DFT results

With r²SCAN, we obtain for M'-type TaYbO4 (010) (t_film = 5.3 Å) an E_surf of 0.75 J m⁻².

Calculations on ZnAg2SiO4 (100) (space group I-4) (t_film = 4.9 Å) with DFT-LDA (remark: doubtful: it includes the strain energy of another functional's geometry) yield an E_surf of 1.03 J m⁻².

Calculations on Ni3Sn-type InTi3 (10-10) (t_film = 5.1 Å) with r²SCAN yield an E_surf of 1.69 J m⁻².

Calculations on CuZrHfSi4 (001) (space group Cmcm) (t_film = 3.7 Å) with GGA-PBEsol yield an E_surf of 1.79 J m⁻².

Calculations on CoMo2W2 (010) (space group Cm) (t_film = 4.7 Å) with HSE (remark: doubtful: it includes the strain energy of another functional's geometry) yield an E_surf of 3.41 J m⁻².

With DFT-LDA, we obtain for Bi2Ca3NaH (010) (space group Immm) (t_film = 9.4 Å) (remark: doubtful: it includes the strain energy of another functional's geometry) an E_surf of 0.78 J m⁻².

Calculations on Al4Co2Ru3Nb (110) (space group P4mm) (t_film = 8.5 Å) with MACE-MPA-0 (machine-learned potential) yield an E_surf of 2.01 J m⁻².

With HISS, we obtain for Zn2CuY3 (101) (space group P4/mmm) (t_film = 6.6 Å) (remark: doubtful: it includes the strain energy of another functional's geometry) an E_surf of 1.38 J m⁻².

With vdW-DF3-opt2, we obtain for the (110) surface of ScHfIrCu (space group F-43m) (6.8 Å film) (remark: doubtful: it includes the strain energy of another functional's geometry) an E_surf of 1.70 J m⁻².

With r2SCAN+SOC, we obtain for InCd2NaS4 (100) (space group I-42m) (t_film = 12.1 Å) (remark: doubtful: it includes the strain energy of another functional's geometry) an E_surf of 0.61 J m⁻².

Calculations on Ni2PdPt (11-20) (space group R3m) (t_film = 4.0 Å) with HSE (remark: doubtful: it includes the strain energy of another functional's geometry) yield an E_surf of 1.76 J m⁻².

Calculations on Zn2CdSTe2 (010) (space group Imm2) (t_film = 12.8 Å) with HSE yield an E_surf of 0.30 J m⁻².

Calculations on Zn4Pt5W (110) (space group P4/mmm) (t_film = 7.9 Å) with OFR2 (remark: doubtful: it includes the strain energy of another functional's geometry) yield an E_surf of 2.05 J m⁻².

With WC, we obtain for the (11-20) surface of ScInAl (space group P-6m2) (7.0 Å film) (remark: doubtful: it includes the strain energy of another functional's geometry) an E_surf of 1.06 J m⁻².

With HSE, we obtain for ordered PbSe0.4Te0.6 (100) (space group I4/mmm) (t_film = 4.5 Å) (remark: doubtful: it includes the strain energy of another functional's geometry) an E_surf of 0.16 J m⁻².

Calculations on Cu2Sb3 (11-20) (space group R-3c) (t_film = 14.0 Å) with r²SCAN (remark: doubtful: this method may have relaxed the cell to another structure than the given one) yield an E_surf of 0.38 J m⁻².